Simulation summary

Within GGA-PBEsol, InAl4SbAs4 [Imm2] (remark: doubtful) is found to have a mean high-frequency relative permittivity of 11.00 and a mean long-wavelength refractive index of 3.316. MgZn7S8 [P3m1] was studied in r2SCAN+D4, where its mean high-frequency relative permittivity equals 5.156, its mean long-wavelength refractive index equals 2.271 and its birefringence (ne − no) equals 0.019. Within GGA-PBEsol, Ba₄N₂FI [R3̄m] (in the Ba₄N₂FBr lattice) (remark: doubtful) is found to have a mean high-frequency relative permittivity of 6.099 and a mean long-wavelength refractive index of 2.470. Within GGA-PBEsol, AgInGeSe₄ [I4̄] (remark: doubtful) is found to have a mean high-frequency relative permittivity of 10.15, an average κL at room temperature of 2.346 W/m-K, an in-plane (⊥ c) lattice thermal conductivity at room temperature of 2.388 W/m-K, a κL,c(300 K) of 2.263 W/m-K, a directionally averaged lattice thermal conductivity at room temperature without isotope scattering of 2.364 W/m-K and a mean long-wavelength refractive index of 3.186. Cs₂Rb₂AuBr₃ [Cmmm] was studied in r2SCAN+D4, where its mean high-frequency relative permittivity equals 2.707 and its mean long-wavelength refractive index equals 1.645. Ti₄PdPt₃Ge₄ [P4̄3m] was studied in GGA-PBEsol (remark: doubtful), where its mean high-frequency relative permittivity equals 19.71 and its mean long-wavelength refractive index equals 4.440. Within GGA-PBEsol, Ba2CaF6 [Immm] is found to have a mean high-frequency relative permittivity of 2.410 and a mean long-wavelength refractive index of 1.553. Within GGA-PBEsol, HgMg3Te4 [Amm2] (+2% uniaxial strain along [001]) (remark: doubtful) is found to have a mean high-frequency relative permittivity of 7.358 and a mean long-wavelength refractive index of 2.712.